{"formula": "cubic AlNbO4", "sg": "F-43m, no. 216", "xc": "PBEsol", "bulk modulus [GPa]": 95}
{"formula": "hexagonal CaPdP", "sg": "P6_3/mmc, no. 194", "xc": "rev-vdW-DF2", "volume [Å³/atom]": 19.7}